When TlSn<sub>4</sub>SbO<sub>12</sub> (P2<sub>1</sub>2<sub>1</sub>2) is calculated with r2SCAN meta-GGA, the volume per atom is 12 Å³ per atom.
When RhPtAlSi (P2<sub>1</sub>) is calculated with r2SCAN meta-GGA, the volume per atom is 14 Å³ per atom.